Calculated properties

non-crystalline Ga$_{2}$O$_{3}$, O atom (bonded to 3 Ga; 3.27 Å from the defect) at interstitial H (charge -1; as a hydroxyl; nearest metals Ga at 2.5 Å, Ga at 2.5 Å, Ga at 2.7 Å, Ga at 3.2 Å and Ga at 3.2 Å) by r2SCAN (remark: such values missed their lab check; a learned potential made the glass; metals trap two of the electrons) -> ¹⁷O quadrupolar coupling constant C_Q 6.06 MHz, EFG tensor asymmetry 0.12
additional rhodium atom in the amorphous GeS$_{2}$ matrix, charge +2, Fermi level at the gap centre, ⟨lowest-energy site⟩ averaged over the simulation cells by HSE06 on r2SCAN geometries (remark: not checked against measurements; a learned potential made the glass; the guest binds to a flaw of the glass in some cells; an electronic state is unsure; charge or spin leaves the guest in some cells; the glass settled further in some cells) -> insertion energy relative to an isolated Rh atom -2.98 eV
bilayer of GaSe-type GaInTe2 (Te-Ga-In-Te from the bottom) in AbbA BccB stacking, registry given bottom first, anions in caps by HSE06-D3(BJ) on r2SCAN+rVV10 geometries (remark: not checked against measurements) -> electrostatic potential jump from the vacuum below to the vacuum above -268.7 mV
aluminum-assisted abstraction RhF$_{6}$* + Al* → RhF$_{5}$* + AlF* on Rh(111) precovered with 11.9 Al per nm², simulation cell of 1.01 nm² in the surface plane by harmonic transition-state theory on RPBE//rev-vdW-DF2 (remark: it may split as it lands; the surface itself rearranges; the layer rearranges into a higher form than its reference, and a lower one may exist; the search may have missed a lower arrangement of the layer; the saddle is mainly another motion than the bond's breaking; may be too fast, as any rise to the separated fragments isn't counted; further bonds break past the saddle) -> common logarithm of the rate constant of the forward reaction in s⁻¹ per site, at 200 °C and unit coverages 9.3, common logarithm of the rate constant of the forward reaction in s⁻¹ per site, at 300 °C and unit coverages 9.8, common logarithm of the rate constant of the forward reaction in s⁻¹ per site, at 400 °C and unit coverages 10.2